DFT results

PET-OMAD-S (machine-learned potential) predicts that tetragonal Hf3TiRh2 (space group #99) ((001) in-plane biaxial strain of -1.5%) has a strain energy per atom of 4.323 meV per atom and an average of the two in-plane principal stresses (tension taken as positive) of -2.531 GPa.

r2SCAN+SOC gives Mg2Zn3S4Te (space group R3m) (remark: doubtful: it includes the strain energy of another functional's geometry) a heat of formation of -1.06 eV atom⁻¹.

r2SCAN+rVV10 predicts that orthorhombic W3VSe4Te4 (space group #25) has an electronic density of states near the Fermi level (within about 0.4 eV) of 0.272 states/eV per atom.

DFT-LDA gives B19 WIr (remark: without LO-TO splitting) a highest phonon wavenumber at q = 0 (without LO–TO splitting) of 193 cm^-1.

DFT-LDA gives Ga2S5 (space group C2/m) a heat of formation of -0.48 eV atom⁻¹.

r2SCAN+SOC gives trigonal Zr2PdNi3Al2 (space group #156) a mean atomic volume of 15.1 Å3/atom.

PET-MAD-S 1.6 (machine-learned potential) gives MgLuAlO4 (space group Imma) (+1% uniaxial strain along [010]) a mean atomic volume of 11.5 Å3/atom.

HSE gives cubic Rb2Pt (space group #225) a theoretical band-gap energy of 2.36 eV.